r²SCAN on HSE06 geometries gives Sn on Hf's site next to W on Hf's site in monoclinic HfO2 [P21/c] (charge -1, spin 1/2, about C1 symmetry, nucleus: O with 2 Hf at 2.01 to 2.10 Å and 1 Sn at 2.06 Å, 4.61 Å from the atom with the most spin) (remark: this charge is never the stable one; may be spin-contaminated; in a test radical the isotropic part was over 25% off the all-electron value) an isotropic hyperfine interaction with the oxygen-17 nucleus of 48.9 MHz and a uniaxial hyperfine constant b of the oxygen-17 nucleus (A∥ = a + 2b) of 7.58 MHz.
HSE06 hybrid DFT predicts that Ge on Zr's site next to interstitial O in monoclinic ZrO2 [P21/c] (charge +1, spin 1/2, about C1 symmetry, nucleus: O with 1 Ge at 1.86 Å and 2 Zr at 2.08 to 2.19 Å, 3.33 Å from the atom with the most spin) has an isotropic hyperfine interaction with the oxygen-17 nucleus of -9.50 MHz, a uniaxial hyperfine constant b of the oxygen-17 nucleus (A∥ = a + 2b) of -7.03 MHz, a ¹⁷O quadrupolar coupling constant CQ of -4.15 MHz, an electric field gradient asymmetry parameter of 0.14, a spin-up minus spin-down electron count in the atom's Voronoi cell of 0.038 electrons and an atomic s spin population ρs (PAW sphere) of 0.001 electrons.
r²SCAN on HSE06 geometries gives interstitial H next to interstitial H in theta-Al2O3 [C2/m] (charge +1, spin 1/2, about C1 symmetry, nucleus: O with 3 Al at 1.78 to 1.92 Å, 2.19 Å from the atom with the most spin) (remark: this charge is never the stable one; in a test radical the isotropic part was over 25% off the all-electron value) an isotropic hyperfine interaction with the oxygen-17 nucleus of -41.0 MHz and a uniaxial hyperfine constant b of the oxygen-17 nucleus (A∥ = a + 2b) of -7.47 MHz.